Simulation summary

We ran r2SCAN meta-GGA on the (120) orthorhombic ZnAl3As3S surface (Pmn21, no. 31) and found that its surface energy γ is 0.69 J/m2.
We ran r2SCAN meta-GGA on the (121) surface of LiCaSbSiO6 (P42/n) and found that its surface energy γ is 1.31 J/m2.